compound; symmetry; system; method; remark; result
InYAl2N4; Pmm2; -; DFT-PBE; -; orientationally averaged effective hole mass (harmonic average) 0.215 mₑ
MnGeO₃ ilmenite; -; -; DFT-PBEsol; doubtful; orientationally averaged effective hole mass (harmonic average) 2.410 mₑ
B₄Sb₂AsP; P4̄2m, no. 111; -; DFT (LDA); -; orientationally averaged effective hole mass (harmonic average) 0.265 mₑ
MgZnO₂; R3̄m, no. 166; biaxial ε∥ = +0.75%, (0001) plane; DFT-PBE; -; "orientationally averaged effective hole mass (harmonic average) 1.174 mₑ; energy relative to the unstrained structure 1.040 meV per atom; avg. in-plane stress (+ = tension) 2.471 GPa"
Sr₃ZrTi₂O₉; P3̄m1, no. 164; uniaxial strain ∥ [0001]: +1.5%; DFT (LDA); -; "orientationally averaged effective hole mass (harmonic average) 1.151 mₑ; energy relative to the unstrained structure 1.886 meV per atom; uniaxial stress σ (positive in tension) 3.446 GPa"
W₂MoS₆; -; 2D sheet; DFT-PBE; -; orientationally averaged effective hole mass (harmonic average) 0.456 mₑ
Ge₂SiCN₄O₂; P1, no. 1; -; DFT-PBEsol; -; orientationally averaged effective hole mass (harmonic average) 1.584 mₑ
NbReS₄; -; 2D sheet, in-plane εxx = εyy = +4.8%; DFT-r2SCAN; -; orientationally averaged effective hole mass (harmonic average) 1.112 mₑ
β-Y₂Si₂O₇; -; uniaxial strain ∥ [001]: +1%; DFT-PBEsol; -; "orientationally averaged effective hole mass (harmonic average) 2.629 mₑ; energy relative to the unstrained structure 0.426 meV per atom; uniaxial stress σ (positive in tension) 1.198 GPa"
Cd₅S₃Te₂; I4̄m2, no. 119; -; DFT-PBE; doubtful; orientationally averaged effective hole mass (harmonic average) 0.183 mₑ
BAlN₂; P4̄m2, no. 115; -; DFT-PBEsol; doubtful; orientationally averaged effective hole mass (harmonic average) 0.716 mₑ
Rb2BaMgP2O8; P-3m1; -; DFT-PBEsol; doubtful; orientationally averaged effective hole mass (harmonic average) 2.257 mₑ
Mg₂ZnO₃; P3̄m1, no. 164; -; LDA (VWN); -; orientationally averaged effective hole mass (harmonic average) 1.076 mₑ
Y₂O₂Te; I4/mmm, no. 139; biaxial ε∥ = -1%, (001) plane; DFT-r2SCAN; -; "orientationally averaged effective hole mass (harmonic average) 0.425 mₑ; energy relative to the unstrained structure 2.740 meV per atom; avg. in-plane stress (+ = tension) -2.294 GPa"
Ga₄Al₂P₃Sb₃; P4̄m2, no. 115; uniaxial strain ∥ [110]: +2.4%; DFT-PBE; doubtful: the gap is so narrow that the bands may be inverted; orientationally averaged effective hole mass (harmonic average) 0.080 mₑ
Sb₂STe₂; -; 2D sheet; DFT-PBEsol; -; orientationally averaged effective hole mass (harmonic average) 0.317 mₑ
VPO5; C2/m; -; WC; -; orientationally averaged effective hole mass (harmonic average) 2.232 mₑ
NaSb; P2₁/c, no. 14; biaxial ε∥ = -0.8%, (100) plane; r2SCAN+rVV10; -; orientationally averaged effective hole mass (harmonic average) 0.730 mₑ
NaLi₃H₄; Pmmm, no. 47; biaxial ε∥ = -1.5%, (100) plane; DFT-PBE; -; "orientationally averaged effective hole mass (harmonic average) 0.668 mₑ; energy relative to the unstrained structure 1.480 meV per atom; avg. in-plane stress (+ = tension) -1.375 GPa"
TiS₂; I4̄2d, no. 122; external pressure of 1 GPa; GFN1-xTB (tight binding); doubtful: it relaxed to a cell whose proportions differ from the given one's by over 8%; orientationally averaged effective hole mass (harmonic average) 2.611 mₑ
GeSb₂S₄; R3m, no. 160; -; rVV10; doubtful: the gap is so narrow that the bands may be inverted; orientationally averaged effective hole mass (harmonic average) 0.462 mₑ
HgMg₂S₂Se; Imm2, no. 44; -; PW91; -; orientationally averaged effective hole mass (harmonic average) 0.891 mₑ
Mg2C2O3Te3; C2; -; DFT-r2SCAN; doubtful; orientationally averaged effective hole mass (harmonic average) 0.347 mₑ
Sc₂InAl₃N₆; Cm, no. 8; (001) in-plane biaxial strain of -4.5%, no out-of-plane cell relaxation; DFT-r2SCAN; -; "orientationally averaged effective hole mass (harmonic average) 0.737 mₑ; energy relative to the unstrained structure 81.85 meV per atom; avg. in-plane stress (+ = tension) -31.69 GPa"
Li₂TaNbO₆; C2/c, no. 15; -; DFT-PBEsol; doubtful; orientationally averaged effective hole mass (harmonic average) 1.481 mₑ
InGa5N6; R3; -0.8% biaxial strain in the (11-20) plane; DFT-PBE; -; "orientationally averaged effective hole mass (harmonic average) 0.384 mₑ; energy relative to the unstrained structure 1.698 meV per atom; avg. in-plane stress (+ = tension) -2.642 GPa"
Al₂PAs; R3m, no. 160; uniaxial strain ∥ [0001]: +3%; PBE+D3(BJ); -; orientationally averaged effective hole mass (harmonic average) 0.268 mₑ
Nb2O5; Pbam; -; DFT (LDA); doubtful; orientationally averaged effective hole mass (harmonic average) 4.961 mₑ
Cd₃ZnSeTe₃; R3m, no. 160; external pressure of 1.5 GPa; DFT-PBEsol; -; orientationally averaged effective hole mass (harmonic average) 0.153 mₑ
Li7TaO6; R3; +4.5% uniaxial strain along [0001], other dimensions held; DFT (LDA); doubtful; orientationally averaged effective hole mass (harmonic average) 1.223 mₑ
Cs₂LiSbBr₆; Amm2, no. 38; -; DFT-PBEsol; -; orientationally averaged effective hole mass (harmonic average) 1.549 mₑ
Sr₂ZrSnO₆; P4/m, no. 83; biaxial ε∥ = -1%, (001) plane; AM05; -; orientationally averaged effective hole mass (harmonic average) 1.112 mₑ